According to DFT-PBE, Zr2HfSiO8 [I-4, tetragonal] has a lowest optical phonon at the zone centre (negative if imaginary) of 97.85 cm⁻¹, a mean electronic relative permittivity of 4.880, a long-wavelength refractive index (mean over directions) of 2.209 and a birefringence (extraordinary less ordinary index) of -0.070. According to DFT-PBEsol, ordered HgS0.5Te0.5 [P3m1, trigonal] (uniaxial strain ∥ [0001]: +2%, transverse dimensions constant) has a lowest optical phonon at the zone centre (negative if imaginary) of 19.68 cm⁻¹. At the MACE-MPA-0 (machine-learned potential) level, nickel lead phosphide (NiPb3P4) [I-42m, tetragonal] shows a lowest optical phonon at the zone centre (negative if imaginary) of 41.48 cm⁻¹. According to PET-OMAD-S (machine-learned potential), HfZrSe4 [P-4m2] has a lowest optical phonon at the zone centre (negative if imaginary) of -49.07 cm⁻¹.